crystal, system, method, remark, result
the reaction CH2C(CH)OH* → CHC(CH)OH* + H* on Ni(111), -, harmonic transition-state theory on rev-vdW-DF2, this method missed its lab check on barriers, "log10(kf/s⁻¹) at 200 °C 9.2; log10(kf/s⁻¹) at 300 °C 10.0; log10(kf/s⁻¹) at 400 °C 10.5; 300 °C reverse rate constant per site at unit coverages, log10(k/s⁻¹) 7.8"
the reaction Ru(cyclo[C(C(CH3)2)CHCHC(CH3)CHCH])(chd)* → Ru(chd)* + cyclo[C(C(CH3)2)CHCHC(CH3)CHCH]* on Ru(0001), "chd: 1,3-cyclohexadiene", harmonic transition-state theory on r²SCAN+rVV10//rev-vdW-DF2, the same calculation in rev-vdW-DF2 missed its lab check on barriers; a bond is so stretched that an adsorbate may be little more than its pieces; the path may not begin at the reactant's pose; no saddle was found on the path, log10(kf/s⁻¹) at 200 °C 13.0; log10(kf/s⁻¹) at 300 °C 13.1; log10(kf/s⁻¹) at 400 °C 13.1
the reaction (Cp)* → cyclo[CCHCHCHCH]* + H* on Si-terminated C49-TiSi2(021) (axes a < c < b), -, harmonic transition-state theory on r²SCAN+rVV10//rev-vdW-DF2, the same calculation in rev-vdW-DF2 missed its lab check on barriers, "log10(kf/s⁻¹) at 200 °C 4.7; log10(kf/s⁻¹) at 300 °C 6.2; log10(kf/s⁻¹) at 400 °C 7.3; 300 °C reverse rate constant per site at unit coverages, log10(k/s⁻¹) 2.4"
"SiHCH2CHCH2(ads) → CH2CHCH2(ads) + SiH(ads) on PtSi(011) with Si termination, axes b < a < c", -, harmonic transition-state theory on r²SCAN+rVV10//rev-vdW-DF2, the same calculation in rev-vdW-DF2 missed its lab check on barriers; the saddle has no imaginary mode on a rigid slab, "log10(kf/s⁻¹) at 200 °C 6.0; log10(kf/s⁻¹) at 300 °C 7.4; log10(kf/s⁻¹) at 400 °C 8.5; 300 °C reverse rate constant per site at unit coverages, log10(k/s⁻¹) 9.2"
the reaction CCCCC* → CCC* + C2* on Al-terminated θ-CuAl2(001), -, harmonic transition-state theory on optB88-vdW//rev-vdW-DF2, the same calculation in rev-vdW-DF2 missed its lab check on barriers; the surface itself rearranges, "log10(kf/s⁻¹) at 200 °C -1.9; log10(kf/s⁻¹) at 300 °C 0.6; log10(kf/s⁻¹) at 400 °C 2.4; 300 °C reverse rate constant per site at unit coverages, log10(k/s⁻¹) 3.7"
reaction Rh(C2H4)2(Cp)* → Rh(cyclo[CCHCHCHCH])(C2H4)2* + H* on Rh(211) precovered with 15.7 H per nm², 1.78 nm² cell, harmonic transition-state theory on RPBE//rev-vdW-DF2, "may be too fast, as any rise to the separated fragments isn't counted; the reactant is unbound in this method, so this means little", log10(kf/s⁻¹) at 200 °C 9.6; log10(kf/s⁻¹) at 300 °C 10.3; log10(kf/s⁻¹) at 400 °C 10.7
the reaction SiICH2CHCH2* → SiCH2CHCH2* + I* on Ni/Si-terminated NiSi(111), -, harmonic transition-state theory on rev-vdW-DF2, this method missed its lab check on barriers; the surface itself rearranges; the saddle has no imaginary mode on a rigid slab, log10(kf/s⁻¹) at 200 °C 12.1; log10(kf/s⁻¹) at 300 °C 12.2; log10(kf/s⁻¹) at 400 °C 12.2
N2H4* + F* → NH2NH* + HF* step on the (111) surface of Mo, -, harmonic transition-state theory on RPBE//rev-vdW-DF2, a lower minimum lies just before the saddle, "log10 of the forward rate constant in s⁻¹ at 200 °C, per site at unit coverages 5.7; log10 of the forward rate constant in s⁻¹ at 300 °C, per site at unit coverages 6.9; log10 of the forward rate constant in s⁻¹ at 400 °C, per site at unit coverages 7.7"
CH3C(O)CC(CH3)O* + O* → CH3C(O)CC(CH2)O* + OH* step on the (211) surface of Ir, -, harmonic transition-state theory on RPBE//rev-vdW-DF2, -, "log10 of the forward rate constant in s⁻¹ at 200 °C, per site at unit coverages -6.7; log10 of the forward rate constant in s⁻¹ at 300 °C, per site at unit coverages -3.4; log10 of the forward rate constant in s⁻¹ at 400 °C, per site at unit coverages -1.1; 300 °C reverse rate constant per site at unit coverages, log10(k/s⁻¹) 4.5"
W(OH)Cl4* + H* → WCl4* + H2O* step on the (110) surface of W, -, harmonic transition-state theory on RPBE//rev-vdW-DF2, "only an estimate, as no saddle converged", "log10 of the forward rate constant in s⁻¹ at 200 °C, per site at unit coverages -0.4; log10 of the forward rate constant in s⁻¹ at 300 °C, per site at unit coverages 2.2; log10 of the forward rate constant in s⁻¹ at 400 °C, per site at unit coverages 4.1; 300 °C reverse rate constant per site at unit coverages, log10(k/s⁻¹) 8.1"
*Al(N(CH3)2)3 + *ScBr3 → *Al(N(CH3)2)3Br + *ScBr2 step over the Al–Sc-terminated Al3Sc (111) facet, -, harmonic transition-state theory on optB88-vdW//rev-vdW-DF2, the same calculation in rev-vdW-DF2 missed its lab check on barriers, "log10 of the forward rate constant in s⁻¹ at 200 °C, per site at unit coverages -0.7; log10 of the forward rate constant in s⁻¹ at 300 °C, per site at unit coverages 1.5; log10 of the forward rate constant in s⁻¹ at 400 °C, per site at unit coverages 3.1; 300 °C reverse rate constant per site at unit coverages, log10(k/s⁻¹) 11.2"
SiF2CH3_ads → SiFCH3_ads + F_ads on silicon-terminated tetragonal MoSi2(112), -, harmonic transition-state theory on optB88-vdW//rev-vdW-DF2, the same calculation in rev-vdW-DF2 missed its lab check on barriers; no saddle was found on the path, "log10(kf/s⁻¹) at 200 °C 8.0; log10(kf/s⁻¹) at 300 °C 8.9; log10(kf/s⁻¹) at 400 °C 9.5; 300 °C reverse rate constant per site at unit coverages, log10(k/s⁻¹) 8.8"
AlH(CH3)Cl* → AlH(CH3)* + Cl* on Al/Rh-terminated RhAl(110), -, harmonic transition-state theory on optB88-vdW//rev-vdW-DF2, the same calculation in rev-vdW-DF2 missed its lab check on barriers, log10(kf/s⁻¹) at 200 °C 11.3; log10(kf/s⁻¹) at 300 °C 11.6; log10(kf/s⁻¹) at 400 °C 11.8; log10 of the reaction probability per gas-surface collision at 300 °C 0.0
CH3N(CH)CHCN(CH2)CH3* + O* → CH3N(C)CHCN(CH2)CH3* + OH* step on the (0001) surface of Co, -, harmonic transition-state theory on RPBE//rev-vdW-DF2, "close to its periodic image, so may depend on the cell's size", "log10 of the forward rate constant in s⁻¹ at 200 °C, per site at unit coverages 0.6; log10 of the forward rate constant in s⁻¹ at 300 °C, per site at unit coverages 2.8; log10 of the forward rate constant in s⁻¹ at 400 °C, per site at unit coverages 4.4; 300 °C reverse rate constant per site at unit coverages, log10(k/s⁻¹) -1.0"
"CO2_ad → CO_ad + O_ad on IrSi (011) (Si-terminated, axes b < a < c)", -, harmonic transition-state theory on rev-vdW-DF2, this method missed its lab check on barriers, "log10(kf/s⁻¹) at 200 °C 6.9; log10(kf/s⁻¹) at 300 °C 8.1; log10(kf/s⁻¹) at 400 °C 8.9; 300 °C reverse rate constant per site at unit coverages, log10(k/s⁻¹) 10.9; log10 of the reaction probability per gas-surface collision at 300 °C -0.3"
surface reaction CH3I* → CH3* + I* on the Si-terminated MnP-type RhSi(011) surface (axes b < a < c), -, harmonic transition-state theory on RPBE//rev-vdW-DF2, -, "log10(kf/s⁻¹) at 200 °C 5.2; log10(kf/s⁻¹) at 300 °C 6.4; log10(kf/s⁻¹) at 400 °C 7.3; 300 °C reverse rate constant per site at unit coverages, log10(k/s⁻¹) -6.0; log10 of the reaction probability per gas-surface collision at 300 °C -8.8"